crystal	symmetry	case	functional	remark	result
wurtzite ZnO	P63mc	interstitial Sn, in the lowest form on its migration path	HSE06	a rival form or path lies close; not checked against measurements	algebraically smallest eigenvalue of P_ij, the elastic dipole tensor, in the +2 charge state with E_F at the valence-band edge (positive if the crystal expands) 23.2 eV; P_2 (principal elastic dipole components ordered P_1 ≤ P_2 ≤ P_3, positive = expansive), q = +2, E_F = E_VBM 25.1 eV; maximum principal elastic dipole, charge +2, E_F − E_VBM = 0 (positive for expansion) 29.1 eV
H/Si(100)-(2×1) at 1 ML coverage (one H on each dimerized Si)	-	band of the antisymmetric deformation of CH3 bonded to N (8 modes per cell) at the reacting site after the step Si-H* + HfCp(NMe2)3 → Si-Hf(C5H5)(NMe2)2* + HNMe2, in-plane cell area of 1.2 nm²	r2SCAN+rVV10	not checked against measurements; this method's intensities are noisy on Si and Ge, and weak ones by twofold or more; the product may have lower forms	I_IR per cell (E ⊥ surface) 5.5 km/mol
aqueous Si–Ge oxidation reaction between HOCl and the Si(GeH3)(OH)2–GeH3 molecular cluster model of SiGe	-	3 additional explicit water molecules, 1 M etchant, stepwise oxidation	r2SCAN-D4/SMD//B3LYP-D4	this method missed its lab check; in ωB97M-V/SMD it lies below a neighboring minimum, so is no barrier from that side	ΔG‡(TS1) vs. separated reactants (Si–O formation + H transfer, 25 °C) 53.6 kJ/mol
rearranged form of amorphous SiO2 with F	-	one impact of a neutral 35 eV Ar atom, projectile launched perpendicular to the surface, aimed to miss fluorine 1.4 Å deep by 0.56 Å and silicon 2.3 Å deep by 0.92 Å, 0 K substrate, depths taken from the highest host atom, negative above it	r2SCAN molecular dynamics	the total energy wasn't well conserved; one trajectory, not a mean; a learned potential made the glass	potential energy gain after 495.9 fs 13.61 eV; potential energy gain after 537.9 fs 13.39 eV
an isolated pair of neutral P and Co atoms	-	lowest electronic state found, relative to the separate atoms	scalar-relativistic LDA	not checked against measurements	interaction energy at a separation of 0.5 Å 788.2 eV; interaction energy at a separation of 0.6 Å 454.2 eV; interaction energy at a separation of 0.7 Å 265.0 eV; interaction energy at a separation of 0.8 Å 149.0 eV; interaction energy at a separation of 0.9 Å 84.56 eV; interaction energy at a separation of 1 Å 49.20 eV
AlB2-type BaGa2	-	-	PBEsol + Boltzmann transport with electron-phonon scattering	the same calculation in r2SCAN missed its lab check on Hall coefficients for a constant mean free path; so anisotropic that a polycrystal's value can lie far from the mean; the functionals disagree on the Hall coefficient's sign	low-field Hall coefficient R_0 for H ∥ a at T = 295 K -13.6 ×10⁻¹⁰ m³/C; R_H (ordinary, B → 0, B ∥ c, T = 295 K, negative if electron-like) 29.9 ×10⁻¹⁰ m³/C; ordinary R_H at 295 K (low-field limit, directional average, negative if electron-like) 0.920 ×10⁻¹⁰ m³/C
amorphous ternary oxide containing indium and gallium in a mole ratio of 1 to 1	-	11 non-hydroxyl O atoms (those within 4 Å of the defect) at interstitial H (charge -1; as a hydroxyl; nearest metals Ga at 2.4 Å, In at 2.6 Å, Ga at 2.9 Å, Ga at 3.0 Å and Ga at 3.1 Å)	r²SCAN	not checked against measurements; a learned potential made the glass; metals trap two of the electrons, and in HSE06 such forms are almost never as stable as charge +1; includes a lasting rearrangement of the glass; without the cell's charged background, about 0.2 eV higher per unit of positive charge	initial-state ⟨E_B(defect) − E_B(no defect)⟩ for the O 1s level of the same atoms -0.07 eV
Sc2RuIn	No. 123	-	r2SCAN + Boltzmann transport with electron-phonon scattering	this method missed its lab check on Hall coefficients for a constant mean free path	low-field Hall coefficient R_0 for H ∥ a at T = 295 K 2.91 ×10⁻¹⁰ m³/C; R_H (ordinary, B → 0, B ∥ c, T = 295 K, negative if electron-like) 9.23 ×10⁻¹⁰ m³/C; ordinary R_H at 295 K (low-field limit, directional average, negative if electron-like) 5.01 ×10⁻¹⁰ m³/C; phonon-limited Hall mobility at 295 K from direction-averaged transport coefficients 37 cm²/Vs